DFT results

Q: What does r2SCAN+D3(BJ)-ATM give for BiTeF (space group P6_3mc, no. 186) (biaxial ε∥ = +1%, (0001) plane)?
A: The average high-frequency dielectric constant is 8.163 and the n∞ (orientational average) is 2.857.

Q: What does DFT (PBEsol) give for In2MnCdF6 (space group Fm-3m, no. 225) (remark: not the ground state)?
A: The ΔEf is -1.93 eV/atom.